First-principles data

gaseous TiCl3(OAc), name: (acetato)trichlorotitanium / binary-encounter-Bethe (BEB) theory on G0W0 levels//ωB97X-D3(BJ) (remark: not checked against measurements) / total EI cross section (12 eV): 0.138 Å² / total EI cross section (15 eV): 2.35 Å² / total EI cross section (20 eV): 6.97 Å² / total EI cross section (30 eV): 13.6 Å² / total EI cross section (50 eV): 19.3 Å² / total EI cross section (70 eV): 20.7 Å²